Computed values

With DFT-PBEsol, we obtain for the band of the skeletal bend at N bonded to two C and Hf (mixed with the skeletal bend at Hf bonded to N and four O; one mode per cell) at the reacting site after the step O-H* + (O)2Hf(NEtMe)2* → (O)3Hf(NEtMe)* + HNEtMe (earlier: Hf(NEtMe)4 binds at O-H and loses NEtMe as HNEtMe, then the grafted group loses NEtMe as HNEtMe to another O-H) on a-SiO₂ (4.1 OH/nm²) (cell covering 1.5 square nanometres) (remark: not checked against measurements; one small patch, and a learned potential made the glass; the product may have lower forms) an infrared intensity (per cell, field normal to the surface) of 0.9 km/mol.